{"compound": "HfSnSSe3", "space_group": "P1", "system": "Bi substituting for Se (site 2 of 3), 1 in 18", "method": "rVV10", "lattice constant a [Å]": 6.676, "lattice constant b [Å]": 7.256, "lattice constant c [Å]": 7.202, "change in volume per atom [%]": 2.336}
{"compound": "δ′-NbN", "space_group": "P6₃/mmc", "system": "F_N, 5.56% F", "method": "DFT (r2SCAN)", "lattice constant a [Å]": 2.975, "lattice constant c [Å]": 5.625, "mean distance from the doped site to its 6 nearest neighbours [Å]": 2.320, "change in volume per atom [%]": 1.157}